formula	space group	system	theory	remark	result
bixbyite In₂O₃	-	Li substituting for In (Li_{In}), In site type: 6 × O at mean 2.19 Å, spin polarization 1 μB at q = -1 and 0 μB at q = -2	HISS	one charge is never the lowest (negative U); the host also self-traps holes; such barriers missed their lab check, and real ones can be far lower	hole capture barrier from Marcus theory (initial charge state -2) 0.07 eV
Si	-	substitutional Se atom (Se_{Si}), net magnetization 1 μB (q = +1), 0 μB (q = 0)	HSE06	such barriers missed their lab check, and real ones can be far lower	Marcus-theory energy barrier to electron capture, initial charge +1 0.62 eV
α-quartz SiO2	P3221	Cd on Si's site, net spin 1 μB at charge +1 and 0 μB at charge 0	DD-r2SCAN	it has rearranged away from the named sites; the same atoms are lower as another defect; such barriers missed their lab check, and real ones can be far lower	hole capture barrier from Marcus theory (initial charge state 0) 0.38 eV
monoclinic HfO2	P21/c	Na on Hf's site, net spin 1 μB at charge 0 and 0 μB at charge -1, in a metastable form at charge -1	HISS	one vibration describes it poorly; the host also self-traps holes; such barriers missed their lab check, and real ones can be far lower	hole capture barrier from Marcus theory (initial charge state -1) 0.01 eV
zinc-blende SiGe	F-43m	Pd on Si's site, an ordered alloy, net spin 1 μB at charge +1 and 0 μB at charge 0	HSE06	the same atoms are lower as another defect; the spin is unsure; such barriers missed their lab check, and real ones can be far lower	Marcus-theory energy barrier to electron capture, initial charge +1 1.06 eV; hole capture barrier from Marcus theory (initial charge state 0) 0.02 eV
β-Si3N4	P63/m	interstitial O, net spin 1 μB at charge +1 and 0 μB at charge 0, in a metastable form at charge 0	HISS	such barriers missed their lab check, and real ones can be far lower	hole capture barrier from Marcus theory (initial charge state 0) 0.00 eV
monoclinic Ga₂O₃	-	oxygen divacancy (Va_{O}–Va_{O}), O sites: CN = 3 to Ga, d_avg = 1.91 Å, and CN = 3 to Ga, d_avg = 1.87 Å, M = 1 μB (q = +3), 0 μB (q = +2), metastable at q = +3	r2SCAN	one charge is never the lowest (negative U); the pair isn't bound at some charges; one charge would lose its carrier to a band; the host also self-traps holes; from an extrapolated curve; such barriers missed their lab check, and real ones can be far lower	hole capture barrier from Marcus theory (initial charge state +2) 0.30 eV
wurtzite GaN	P63mc	Cd on Ga's site next to a vacancy of N, net spin 1 μB at charge +1 and 0 μB at charge 0	r2SCAN	one charge is never the lowest (negative U); from an extrapolated curve; such barriers missed their lab check, and real ones can be far lower	Marcus-theory energy barrier to electron capture, initial charge +1 1.16 eV; hole capture barrier from Marcus theory (initial charge state 0) 0.13 eV
4H-SiC	P63mc	Ag on Si's site, on the hexagonal site of Si, net spin 3 μB at charge 0 and 2 μB at charge -1	HSE06	the spin is unsure; such barriers missed their lab check, and real ones can be far lower	Marcus-theory energy barrier to electron capture, initial charge 0 1.85 eV; classical hole capture barrier at charge -1 from the configuration coordinate diagram 1.58 eV; hole capture barrier from Marcus theory (initial charge state -1) 1.38 eV
Ge	-	substitutional N atom paired with a substitutional Si atom (N_{Ge}–Si_{Ge}), net magnetization 0 μB (q = +1), 1 μB (q = 0)	HSE06	other motions may carry the capture; the carrier moves to other atoms on the way, and a lower barrier may exist; such barriers missed their lab check, and real ones can be far lower	Marcus-theory energy barrier to electron capture, initial charge +1 0.15 eV
monoclinic ZrO₂	P2₁/c	Ca substituting for Zr (Ca_{Zr}), net magnetization 1 μB (q = -1), 0 μB (q = -2)	DD-r2SCAN	one charge is never the lowest (negative U); from an extrapolated curve; such barriers missed their lab check, and real ones can be far lower	Marcus-theory energy barrier to electron capture, initial charge -1 2.19 eV
InGaZnO₄	P2/m	Zn on the Ga site paired with interstitial H (Zn_{Ga}–Hᵢ), cation-ordered structure, total magnetic moment 1 μB for q = +1 and 0 μB for q = 0	HSE06	from an extrapolated curve; such barriers missed their lab check, and real ones can be far lower	Marcus-theory energy barrier to electron capture, initial charge +1 1.16 eV; classical hole capture barrier at charge 0 from the configuration coordinate diagram 0.12 eV; hole capture barrier from Marcus theory (initial charge state 0) 0.15 eV
zinc-blende GaAs	F-43m	vacancy of As, net spin 0 μB at charge +3 and 1 μB at charge +2	r2SCAN	one charge is never the lowest (negative U); other motions may carry the capture; one charge would lose its carrier to a band; such barriers missed their lab check, and real ones can be far lower	Marcus-theory energy barrier to electron capture, initial charge +3 0.28 eV
HfSiO4	I41/amd	vacancy of Si, net spin 1 μB at charge -3 and 0 μB at charge -4, in a metastable form at charge -4	r2SCAN	one charge is never the lowest (negative U); other motions may carry the capture; the carrier moves to other atoms on the way, and a lower barrier may exist; such barriers missed their lab check, and real ones can be far lower	hole capture barrier from Marcus theory (initial charge state -4) 0.19 eV
hexagonal La2O3	P-3m1	Al on La's site, net spin 1 μB at charge +1 and 0 μB at charge 0	HISS	the host also self-traps holes; such barriers missed their lab check, and real ones can be far lower	hole capture barrier from Marcus theory (initial charge state 0) 0.00 eV